Calculated properties

PBE+D3 predicts that the (010) surface of AgCuGeSe3 (Cm) (6.2 Å film) has a VBM depth below vacuum of 4.90 eV.

PBE+D3(BJ) predicts that an isolated sheet of orthorhombic WMoSSe3 (Pmn21) (4-layer slab) (remark: doubtful) has a VBM depth below vacuum of 4.18 eV.

GGA-PBE predicts that the orthorhombic Al3PAsSb(010) surface (Imm2) (slab thickness = 4.1 Å) has a VBM depth below vacuum of 5.02 eV.

DFT-LDA gives an isolated sheet of rhombohedral Sb2SSeTe (R3m) (1L nanosheet) (remark: doubtful) a VBM depth below vacuum of 5.20 eV.

PW91 predicts that the monoclinic ScLuO3(001) surface (C2/m) (slab thickness = 5.9 Å) has a VBM depth below vacuum of 6.04 eV.

DFT-LDA predicts that the monoclinic InGaAl2N4(010) surface (Cm) (slab thickness = 4.8 Å) has a VBM depth below vacuum of 5.54 eV.

DFT-LDA gives the (100) surface of In2AlP3 (I-4m2) (4.1 Å film) a VBM depth below vacuum of 5.66 eV.

GGA-PBEsol gives an isolated sheet of BiInSe3 (remark: doubtful) a VBM depth below vacuum of 5.72 eV.

GGA-PBEsol predicts that the monoclinic ZnSiO3(100) surface (C2/m) (slab thickness = 11.8 Å) has a VBM depth below vacuum of 6.42 eV.

DFT-LDA predicts that the rhombohedral CsICl2(10-10) surface (R-3m) (slab thickness = 7.2 Å) has a VBM depth below vacuum of 6.08 eV.

HSE06@PBE predicts that the orthorhombic GaAlP2(010) surface (Pmc21) (slab thickness = 13.3 Å) has a VBM depth below vacuum of 5.88 eV.

DFT-LDA gives an isolated sheet of bulk Janus 3R-MoSSe (4-layer slab) (remark: doubtful) a VBM depth below vacuum of 5.81 eV.

HSE06@PBE predicts that the tetragonal BiSi2TaO8(100) surface (I-4m2) (slab thickness = 10.3 Å) has a VBM depth below vacuum of 7.47 eV.

PW91 predicts that Ge substituting for Sb (6-fold site) in a sheet of Sb2Se3 (6.25% Ge) has a VBM depth below vacuum of 5.13 eV.

r²SCAN gives the tetragonal CsHF2(100) surface (slab thickness = 12.2 Å) a VBM depth below vacuum of 7.96 eV.

DFT-LDA predicts that the (010) surface of Mg3Zn2O5 (Immm) (4.2 Å film) has a VBM depth below vacuum of 5.28 eV.

r²SCAN predicts that an isolated sheet of monoclinic Ge4SSeTe2 (Pm) (1L nanosheet) has a VBM depth below vacuum of 4.32 eV.

GGA-PBEsol predicts that the rhombohedral In5P4Sb(11-20) surface (R3m) (slab thickness = 4.2 Å) has a VBM depth below vacuum of 5.26 eV.

GGA-PBE predicts that the (11-20) surface of NaBiSe2 (R3m) (9.8 Å film) has a VBM depth below vacuum of 5.18 eV.

HSE06@PBE gives an isolated sheet of trigonal InGaS2 (P-3m1) (1L nanosheet) (remark: doubtful) a VBM depth below vacuum of 7.08 eV.

optB88-vdW predicts that an isolated sheet of rhombohedral Al2SeS (R3m) (1L nanosheet) (remark: doubtful) has a VBM depth below vacuum of 6.30 eV.

GGA-PBEsol predicts that the (110) surface of thortveitite (Sc2Si2O7) (C2/m) (15.2 Å film) has a VBM depth below vacuum of 7.21 eV.

DFT-LDA gives the trigonal Mg2ZnO3(10-10) surface (P-3m1) (slab thickness = 5.1 Å) a VBM depth below vacuum of 6.06 eV.

GGA-PBE gives the monoclinic HfZrO4(010) surface (P21/m) (slab thickness = 5.4 Å) a VBM depth below vacuum of 6.55 eV.